DFT results

Compound, Space group, Case, Functional, Result
Ga2InP3, Cmc21, +2.4% biaxial strain in the (100) plane, PET-MAD-S 1.6 (machine-learned potential), strain-induced change in total energy 12.27 meV atom⁻¹; average in-plane stress (tensile positive) 3.641 GPa
PtCo3N, Pm-3m, +1% biaxial strain in the (001) plane, r²SCAN, net magnetization 1.12 μ_B/atom
MoW3N2, Pmm2, -, HSE, atomic volume 11.9 Å³ per atom
Sn2SiGe3, P3m1, -, PET-MAD-S 1.6 (machine-learned potential), G_Hill 29.72 GPa; Hill Young's modulus EH 75.99 GPa; second-order elastic constant C11 98.68 GPa; second-order elastic constant C12 39.18 GPa; second-order elastic constant C13 31.56 GPa; second-order elastic constant C33 112.8 GPa